Computed values

MACE-MPA-0+D3(BJ) (machine-learned potential) gives a neutral N vacancy in a sheet of BN (+1.6% in-plane biaxial strain, 32-atom supercell, N-rich conditions) an energy of formation of 6.19 eV. r²SCAN predicts that a neutral native Mg interstitial in MgZn3O4 in P3m1 (32-atom cell, μi = μi(pure element)) (remark: doubtful: the cell, or its vacuum, may be too small for this result) has an energy of formation of 1.90 eV.